HSE06 predicts that a nearest-neighbor O$_{i}$–B$_{C}$ pair in 4H-silicon carbide (4H polytype, charge +2, spin 1/2, on the quasi-cubic site of C, about Cs symmetry, nucleus: Si with 4 C at 1.85 to 1.89 Å, 4.46 Å from the atom with the most spin, mean of 2 alike) (remark: the isotropic part lacks core polarization) has a ²⁹Si principal hyperfine coupling constant (smallest in magnitude) of -3.37 MHz, an intermediate-magnitude principal value of the ²⁹Si hyperfine tensor of -3.56 MHz and a silicon-29 hyperfine interaction along the principal axis of strongest coupling of -10.2 MHz.
HSE06 predicts that a nearest-neighbor Cr$_{i}$–B$_{Si}$ pair in Si (silicon) (charge 0, spin 5/2, about C3v symmetry, nucleus: Si with 4 Si at 2.35 to 2.36 Å, 4.61 Å from the atom with the most spin, mean of 3 alike) (remark: the isotropic part lacks core polarization) has a ²⁹Si principal hyperfine coupling constant (smallest in magnitude) of -2.80 MHz, an intermediate-magnitude principal value of the ²⁹Si hyperfine tensor of -2.96 MHz and a silicon-29 hyperfine interaction along the principal axis of strongest coupling of -3.53 MHz.
HSE06 predicts that a nearest-neighbor V$_{O}$–Zr$_{Si}$ pair in alpha-quartz silica (charge +1, spin 1/2, about C1 symmetry, nucleus: Si with 3 O at 1.58 to 1.59 Å, with the most spin) (remark: this charge is never the stable one; the isotropic part lacks core polarization) has a ²⁹Si principal hyperfine coupling constant (smallest in magnitude) of -346 MHz, an intermediate-magnitude principal value of the ²⁹Si hyperfine tensor of -346 MHz and a silicon-29 hyperfine interaction along the principal axis of strongest coupling of -441 MHz.
HSE06 gives N$_{i}$ in β-silicon nitride (charge 0, spin 1/2, about Cs symmetry, nucleus: Si with 4 N at 1.72 to 1.74 Å, 4.25 Å from the atom with the most spin, mean of 2 alike) (remark: the isotropic part lacks core polarization) a ²⁹Si principal hyperfine coupling constant (smallest in magnitude) of -5.24 MHz, an intermediate-magnitude principal value of the ²⁹Si hyperfine tensor of -5.30 MHz and a silicon-29 hyperfine interaction along the principal axis of strongest coupling of -7.40 MHz.